Calculated properties

thermal ALD of Ru on Ru(0001) from Ru(PF3)5, then O2, doses: 10 Pa for 2 s then 100 Pa for 10 s, with 5 s purges by a mean-field microkinetic model on rev-vdW-DF2 (worse than guessing on published processes) (remark: this model missed its lab check; no growth of Ru, with solid RuO2 favoured; that may be false, as this functional puts deposition too far uphill) => net Ru growth per cycle (300 °C) 0.016 atoms/nm², net Ru growth per cycle (400 °C) 0.043 atoms/nm²